Calculated properties

OH-terminated amorphous HfO2 (6.7 OH nm⁻²), surface Hf atom (bonded to 6 O, and to Cl of the adsorbate; 1.4 Å below the adsorbate-free surface's top heavy atom) beside intact adsorbed SiMeCl3, coverage 0.84 per nm²
functional: HSE06 ΔSCF on r2SCAN+rVV10 geometries
remark: its lab check passed, but had no case like this; one small patch, and a learned potential made the glass; at best metastable, as a reacted form is lower; a bond of the surface opens; less sure for a transition metal in a compound
Hf 4f7/2 CLS relative to the substrate component: 0.77 eV